Q: What does sX-LDA give for a free-standing 2D crystal of TaScS4 (P2/m, no. 10) (3L) (remark: doubtful: this k-mesh is coarse for a metal)?
A: The ionization potential is 6.64 eV.

Task: estimate the WC result for the (010) surface of MgBe2S3 (Cc) (16.4 Å film).
Answer: ionization potential 6.19 eV

Task: estimate the HSE06 result for AgLuTe2(11-20) surface (P-3m1, no. 164) (film thickness 10.6 Å).
Answer: ionization potential 5.57 eV

Q: What does PBEsol give for a (11-20) film of FrZnBi (about 9 Å thick, with P for the outermost Bi)?
A: The ionization potential is 3.23 eV.

Task: estimate the r2SCAN result for the (110) surface of Ba2CdAsBi (Cmc21) (18.3 Å film).
Answer: ionization potential 2.63 eV

Q: What does HSE06 give for ordered Rb0.2Na0.8I(1 0 0) surface (C2/m, no. 12) (film thickness 13.4 Å)?
A: The ionization potential is 6.56 eV.

Q: What does HSE06 give for rhombohedral perovskite NiLaO3(11-20) surface (film thickness 8.1 Å)?
A: The ionization potential is 6.70 eV.

Task: estimate the HISS+SOC result for delafossite copper gallium oxide(10-10) surface (R-3m, no. 166) (film thickness 5.1 Å).
Answer: ionization potential 5.65 eV

Q: What does r2SCAN give for InCdAgSe3(0 1 0) surface (Cm, no. 8) (film thickness 4.3 Å)?
A: The ionization potential is 5.66 eV.

Q: What does PBEsol give for HgLiFrSe2(1 0 0) surface (I-4m2, no. 119) (film thickness 8.8 Å)?
A: The ionization potential is 4.96 eV.

Q: What does SCAN+rVV10 give for the (100) surface of Sr2MgSb2 (Cmc21) (7.1 Å film)?
A: The ionization potential is 3.87 eV.

Task: estimate the r2SCAN result for the (11-20) surface of SrSn2Te3 (P-3m1) (9.0 Å film).
Answer: ionization potential 4.43 eV

Task: estimate the PBEsol result for the (11-20) surface plane of ZnTe (zinc telluride) (P6422, no. 181) (film thickness 7.1 Å).
Answer: ionization potential 4.67 eV
Measurements on ZnTe (phase not stated) find an ionisation energy of 5.76 eV (photothreshold).

Q: What does LDA give for Mg2CaS3(0 1 0) surface (Immm, no. 71) (film thickness 13.5 Å)?
A: The ionization potential is 5.42 eV.

Q: What does r2SCAN+D3(BJ)-ATM give for a free-standing 2D crystal of TaOI2?
A: The ionization potential is 5.28 eV.

Task: estimate the r2SCAN+rVV10 result for the (1 0 0) surface plane of AgNiO2 (silver nickelate) (C2/m, no. 12) (film thickness 5.2 Å).
Answer: ionization potential 5.36 eV